Compound & Symmetry & Functional & Wavenumber ν̃ of the most intense IR line [1/cm] & Integrated molar absorption coefficient of the strongest IR band [km/mol] & Total IR intensity [km/mol] & Frequency of the highest polar LO mode [1/cm] \\
\hline
CaMg2S3 & P-3m1 & r2SCAN & 240 & 1629 & 3192 & 387 \\
lithium pyrosilicate & P-421m & r2SCAN & 330 & 1077 & 8390 & 1073 \\
platinum diselenide & Pbca & r²SCAN+rVV10 and r²SCAN & 209 & 20.1 & 69.1 & 246 \\
calcium manganese oxide (Ca4MnO5) & I4/m & r²SCAN+U and HSE06 & 251 & 1918 & 6945 & 581 \\
hexalithium uranate & R-3m & r2SCAN & 482 & 3093 & 7620 & 737 \\
calcium magnesium manganese oxide (Ca3MgMnO6) & R-3c & r²SCAN+U and HSE06 & 392 & 2310 & 8530 & 705 \\
aluminum vanadate & P2/c & r2SCAN & 223 & 1697 & 9756 & 871 \\
potassium oxopentachloromolybdate(V) & Pnma & r²SCAN+U+rVV10 and HSE06 & 324 & 239 & 1470 & 1021 \\
Mg2(SO3)(SO4) & P-1 & r2SCAN & 821 & 873 & 6595 & 1300 \\
Sr3MgGeN4 & Pnna & r2SCAN & 495 & 1684 & 8052 & 665 \\
Ca2CuNSe & P4/mmm & r2SCAN & 666 & 1253 & 3296 & 732 \\
barium hydride iodide & P4/nmm & r²SCAN+rVV10 and r²SCAN & 695 & 2728 & 3963 & 914 \\
FePO4·H2O & C2/c & r²SCAN+U and HSE06 & 2858 & 4136 & 13227 & 2978 \\
double perovskite Ba2YOsO6 & - & r²SCAN and HSE06 & 560 & 6209 & 11552 & 724 \\
Zn2P2S7 & C2 & r2SCAN & 593 & 1036 & 3920 & 629 \\
barium gallium aluminum selenide (BaGaAlSe4) & P4/nbm & r²SCAN+rVV10 and r²SCAN & 241 & 561 & 1569 & 411 \\